Simulation summary

We ran r2SCAN+rVV10 on TlI3O9 (space group R-3) and found that its average Bader charge of Tl is 1.80 e, its average Bader charge of I is 2.71 e and its average Bader charge of O is -1.10 e.
We ran r²SCAN on ordered Hf0.5Zr0.5RhBi (space group Pm) and found that its average Bader charge of Hf is 1.67 e, its average Bader charge of Zr is 1.61 e, its average Bader charge of Rh is -1.35 e and its average Bader charge of Bi is -0.29 e.
We ran r2SCAN+rVV10 on CmBr3·6H2O (space group P2/c) and found that its average QTAIM charge on Cm is 2.23 e, its average Bader charge of O is -1.24 e, its average Bader charge of H is 0.61 e and its average Bader charge of Br is -0.70 e.
When Au3Pt2Pd2 (space group C2/m) is calculated with r²SCAN, the average Bader charge of Pd is 0.12 e, the average Bader charge of Pt is -0.10 e and the average Bader charge of Au is -0.02 e.
We ran r²SCAN on PdYSi2 (space group Cmcm) and found that its average Bader charge of Y is 1.73 e, its average Bader charge of Pd is -1.42 e and its average Bader charge of Si is -0.16 e.
When Ir5Mo3 (space group Amm2) is calculated with r²SCAN, the average Bader charge of Mo is 0.96 e and the average Bader charge of Ir is -0.57 e.
We ran r²SCAN on PbMgRbCs (space group P21/m) and found that its average Bader charge of Cs is 0.64 e, its average Bader charge of Rb is 0.70 e, its average Bader charge of Mg is 0.99 e and its average Bader charge of Pb is -2.32 e.
We ran r²SCAN on NdPd2Ge (space group Pnma) and found that its average Bader charge of Nd is 1.60 e, its average Bader charge of Pd is -0.71 e and its average Bader charge of Ge is -0.18 e.
When AlAgZr (space group Cmcm) is calculated with r²SCAN, the average Bader charge of Zr is 1.16 e, the average Bader charge of Ag is -0.72 e and the average Bader charge of Al is -0.44 e.
When La2Rh2Pd (space group Immm) is calculated with r²SCAN, the average Bader charge of La is 1.37 e, the average Bader charge of Rh is -0.99 e and the average Bader charge of Pd is -0.77 e.
When Rh3Mg9La (space group C2/m) is calculated with r²SCAN, the average Bader charge of La is 1.17 e, the average Bader charge of Mg is 1.21 e and the average Bader charge of Rh is -4.02 e.
When WMo2 (space group C2/m) is calculated with r²SCAN, the average Bader charge of W is -0.10 e and the average Bader charge of Mo is 0.05 e.
We ran r²SCAN on HfGaInF6 (space group C2) and found that its average Bader charge of In is 0.97 e, its average Bader charge of Ga is 0.90 e, its average Bader charge of Hf is 2.89 e and its average Bader charge of F is -0.79 e.
When Cu4Zn5 (space group I4/mmm) is calculated with r²SCAN, the average Bader charge of Cu is -0.12 e and the average Bader charge of Zn is 0.09 e.
When Tl3Mn2PaTe6 (space group C2/m) is calculated with r2SCAN+rVV10, the average Bader charge of Tl is 0.46 e, the average Bader charge of Mn is 1.02 e, the average Bader charge of Pa is 1.89 e and the average Bader charge of Te is -0.88 e.
When HfMn2CaO6 (space group R3) is calculated with r2SCAN+U, the average Bader charge of Ca is 1.61 e, the average Bader charge of Mn is 1.78 e, the average Bader charge of Hf is 2.67 e and the average Bader charge of O is -1.31 e.
When Ba2Sr5Ca5 (space group C2/m) is calculated with r²SCAN, the average Bader charge of Ba is 0.53 e, the average Bader charge of Sr is 0.60 e and the average Bader charge of Ca is -0.81 e.
We ran r²SCAN on IrNi3Sr2Ge4 (space group P-4m2) and found that its average Bader charge of Sr is 1.36 e, its average Bader charge of Ni is -0.35 e, its average Bader charge of Ir is -0.99 e and its average Bader charge of Ge is -0.17 e.
We ran r2SCAN+U on MgCr2O9P2 (space group Pnma) and found that its average Bader charge of Mg is 1.80 e, its average Bader charge of Cr is 1.94 e, its average Bader charge of P is 3.89 e and its average Bader charge of O is -1.49 e.
We ran r²SCAN on Cu2Si (space group P-62m) and found that its average Bader charge of Cu is 0.03 e and its average Bader charge of Si is -0.07 e.
We ran r²SCAN on Zr3SbN (space group Cmcm) and found that its average Bader charge of Zr is 1.25 e, its average Bader charge of Sb is -1.80 e and its average Bader charge of N is -1.96 e.
We ran r²SCAN on BaAuHF6 (space group P-1) and found that its average Bader charge of Ba is 1.78 e, its average Bader charge of Au is 1.53 e, its average Bader charge of H is 0.74 e and its average Bader charge of F is -0.67 e.
When GaPt4V5 (space group P4/mmm) is calculated with r²SCAN, the average Bader charge of V is 1.03 e, the average Bader charge of Pt is -1.12 e and the average Bader charge of Ga is -0.68 e.
We ran r²SCAN on ReK4CsO6 (space group C2/m) and found that its average Bader charge of Cs is 0.83 e, its average Bader charge of K is 0.83 e, its average Bader charge of Re is 3.07 e and its average Bader charge of O is -1.21 e.